First-principles data

Within DFT-PBEsol, hexagonal NaZnAs (space group #194) (remark: without LO-TO splitting) is found to have a highest Γ-point phonon frequency of 256 cm^-1.
Within DFT-PBEsol, tetragonal VPd2Au (space group #123) (remark: without LO-TO splitting) is found to have a highest Γ-point phonon frequency of 280 cm^-1.
Within DFT-PBEsol, trigonal Mg3Cd3Se2Te4 (space group #156) (-1% (0001) biaxial strain) (remark: without LO-TO splitting) is found to have a highest Γ-point phonon frequency of 302 cm^-1.
HgSbP (space group P3m1) was studied in rVV10 (remark: without LO-TO splitting), where its highest Γ-point phonon frequency equals 322 cm^-1.